DFT results

r2SCAN predicts that RhCaF6 in P312 has a mean atomic spin moment of rhodium including its induced spin density of 1 Bohr magnetons. r2SCAN gives Sn2Ag2LaCa2 in R-3m a ratio of absorption cross-section to particle volume for a small sphere suspended in water at wavelengths of 400 to 700 nm of 17 μm²/μm³ and a ratio of absorption cross-section to particle volume for a small sphere suspended in water at wavelengths of 700 to 1350 nm of 4.2 μm²/μm³. r2SCAN gives LaNpO2Cl2 in P4mm a valence-band separation Ev1 − Ev2 within the VBM spin channel of 0.21 eV. r2SCAN+rVV10 predicts that YSmNBr3 in C2/m has an in-plane me* of 1.4 m₀, an electron effective mass mn* (density of states) of 1.5 m₀, an effective DOS Nc (T = 300 K) of 4.5e+19 cm⁻³, an energy difference between the first and second conduction bands of 1.33 eV, a hole effective mass of 2.5 m₀ and a hole effective mass parallel to the layers of 1.7 m₀.